Simulation summary

Crystal & Symmetry & System & Functional & Remark & Result \\
\hline
Ni$_{4}$Bi$_{3}$PTe$_{4}$ & #156 & - & optB88-vdW & - & D(E) averaged from about 0.4 eV below to about 0.4 eV above E$_{F}$ 0.468 states/eV per atom \\
Heusler ZrPd$_{2}$Al & #225 & under biaxial strain of +2% in the (001) plane & PBEsol & - & lowest zone-center optical phonon frequency (negative if imaginary) 61.96 cm^-1 \\
ordered Cd$_{2}$Si$_{0.5}$Ge$_{0.5}$O$_{4}$ & #216 & - & r2SCAN & - & hole effective mass m$_{h}$* harmonically averaged over directions 1.212 m_e \\
PRhF6 & R-3 & - & PBEsol+SOC & - & total magnetic moment per atom 0.25 μB per atom \\
ZnAl3 & C2/m & - & HSE06 & - & formation enthalpy 0.02 eV per atom \\
HfTiSe2Te2 & P3m1 & -1% biaxial strain in the (0001) plane & LDA & - & mean atomic volume 23.8 Å3/atom \\
W3V2C5 & P-6m2 & - & PBEsol & - & B$_{0}$ 360 GPa \\
ordered Ge$_{0.75}$Sn$_{0.25}$S$_{0.75}$Se$_{0.25}$ & #160 & - & HSE06 & doubtful: it relaxed to a cell whose proportions differ from the given one's by over 8% & mean atomic volume 22.7 Å3/atom \\
Au$_{5}$Sn & #155 & - & HSE06 & - & D(E) averaged from about 0.4 eV below to about 0.4 eV above E$_{F}$ 0.229 states/eV per atom \\
InScGe$_{2}$O$_{7}$ & #5 & constrained to the YScGe$_{2}$O$_{7}$ lattice & r2SCAN & - & lowest zone-center optical phonon frequency (negative if imaginary) 84.00 cm^-1; mean clamped-ion dielectric constant 3.634; direction-averaged n(0) 1.906 \\
InGeS & #129 & constrained to the YGeS lattice & PBEsol & - & D(E) averaged from about 0.2 eV below to about 0.2 eV above E$_{F}$ 0.367 states/eV per atom \\
La$_{2}$PdZnAs$_{2}$O$_{2}$ & #115 & under biaxial strain of +1.6% in the (110) plane & PBEsol & - & D(E) averaged from about 0.2 eV below to about 0.2 eV above E$_{F}$ 0.449 states/eV per atom; E$_{strained}$ − E$_{unstrained}$ 3.775 meV per atom; mean biaxial stress (tension positive) 2.063 GPa \\
Eu2Cu2In & Immm & - & PBEsol & - & total magnetic moment per atom 2.79 μB per atom \\
ordered Mg$_{0.75}$Cd$_{0.25}$Te & #215 & - & HSE06 & - & lowest zone-center optical phonon frequency (negative if imaginary) 47.13 cm^-1 \\
LiZrIrGe & #216 & - & r2SCAN & - & isotropic average of the lattice thermal conductivity tensor at 300 K 9.341 W/m-K; κ$_{l}$,avg (300 K, no isotope scattering) 9.617 W/m-K \\
Ba$_{2}$Sn$_{3}$O$_{8}$ & #12 & - & r2SCAN & - & mean atomic volume 16.2 Å3/atom \\
LaMgAuAg & #160 & - & PBEsol & - & electrical resistivity at 300 K 20.7 μΩ-cm \\
Cs$_{5}$AuO$_{2}$Te & #123 & - & GAM & - & modulus of rigidity (Hill average) 6.41 GPa; VRH Young's modulus 17.03 GPa; C11 27.18 GPa; C12 7.91 GPa; C13 11.14 GPa \\
Mg$_{6}$LaZr & #123 & - & r2SCAN & - & electrical resistivity at 300 K 35.9 μΩ-cm \\
Ir$_{2}$PtNi & #47 & - & LDA & - & D(E) averaged from about 0.2 eV below to about 0.2 eV above E$_{F}$ 1.284 states/eV per atom; Fermi velocity averaged over the Fermi surface 3.011 10⁵ m/s \\
TaNi$_{2}$Si$_{2}$ & #139 & - & MS-PBEl & - & mean atomic volume 12.7 Å3/atom \\
HfTiSi & #189 & - & r2SCAN & - & electrical resistivity at 300 K 27.7 μΩ-cm \\
Nb$_{2}$AuC & #166 & under biaxial strain of +1.5% in the (10$\bar{1}$0) plane & LDA & - & computed band-gap energy 0.00 eV \\
ordered Hf$_{0.5}$Zr$_{0.5}$MnFeP$_{2}$ & #21 & - & PBEsol & - & isotropic aggregate V$_{P}$ 6.838 km s⁻¹; polycrystalline shear wave velocity 3.805 km s⁻¹; θ$_{D}$ from elastic constants 542.0 K \\
TiPd$_{5}$P & #123 & - & HISS & - & mean atomic volume 14.7 Å3/atom \\
MoPt2Au2 & P-3m1 & +2% uniaxial strain along [1-100] & HISS & - & computed band-gap energy 0.00 eV \\
ordered Cd$_{0.5}$Hg$_{0.5}$Te & #160 & - & r2SCAN & - & cell length a 4.645 angstrom; c 45.44 angstrom; density ρ 6.668 g/cm3; average nearest-neighbor distance 2.841 angstrom \\
ordered ZrVSn$_{0.25}$Ge$_{0.75}$ & #107 & - & optPBE-vdW & - & formation enthalpy -0.54 eV per atom \\
K2Li2MgZnTe4 & Cm & - & PBEsol & - & B$_{0}$ 24 GPa \\
Zr3CN2 & Immm & - & HSE06 & - & computed band-gap energy 0.00 eV \\
InFeF$_{6}$ & #2 & - & r2SCANh & - & largest local magnetic moment (spin contribution) 4.358 Bohr magnetons \\
stannite-type Cu$_{2}$ZnGeTe$_{4}$ & - & -1.5% axial strain in the [110] direction & r2SCAN & - & lowest zone-center optical phonon frequency (negative if imaginary) 54.91 cm^-1 \\